First-principles data

Within DFT-PBE, a neutral H interstitial in Ga4ScAlAs6 (space group Cm) (36-atom cell) is found to have a largest displacement magnitude among host-lattice atoms of 0.357 Å.
A neutral missing N atom (next to 2 B) in AlB$_2$N$_3$ (space group Cm) (30-atom cell) was studied in DFT-PBE, where its largest displacement magnitude among host-lattice atoms equals 0.448 Å.
A neutral H interstitial defect in selenium (space group P3$_1$21) (27-atom cell) was studied in PBE+D3(BJ), where its largest displacement magnitude among host-lattice atoms equals 0.306 Å.
Within DFT-PBE, a neutral H interstitial in Ga2PSb (space group R3m) (28-atom cell) is found to have a largest displacement magnitude among host-lattice atoms of 0.502 Å.
A neutral missing O atom (site 2 of 2) in ScGe$_2$NbO$_8$ (space group I-4) (24-atom cell) was studied in DFT-PBEsol, where its largest displacement magnitude among host-lattice atoms equals 0.414 Å.
Within DFT-PBE, a neutral F interstitial defect in Ga$_2$AlN$_3$ (space group P6$_3$mc) (36-atom cell) is found to have a largest displacement magnitude among host-lattice atoms of 0.151 Å.
A neutral As interstitial in Ga$_6$P$_5$As (space group P3m1) (36-atom cell) was studied in DFT-PBE, where its largest displacement magnitude among host-lattice atoms equals 1.226 Å.
A neutral C interstitial in Ru (space group Fm-3m) (27-atom cell) was studied in DFT (LDA), where its largest displacement magnitude among host-lattice atoms equals 0.103 Å.
A neutral Ag interstitial in silver sulfide (space group Cmcm) (under -1% of biaxial strain in the (001) plane, 24-atom cell) was studied in DFT-PBEsol, where its largest displacement magnitude among host-lattice atoms equals 1.973 Å.
A neutral Cu interstitial in CdZn4S4Te (space group Cm) (30-atom cell) was studied in DFT-PBE, where its largest displacement magnitude among host-lattice atoms equals 0.194 Å.
Within DFT-PBE, a neutral N interstitial defect in Ni$_3$In$_2$S$_2$ (space group R-3m) (28-atom cell) is found to have a largest displacement magnitude among host-lattice atoms of 0.388 Å.
A neutral Ta interstitial in lithium orthotantalate (space group Pmn2$_1$) (32-atom cell) was studied in DFT-PBEsol, where its largest displacement magnitude among host-lattice atoms equals 1.485 Å.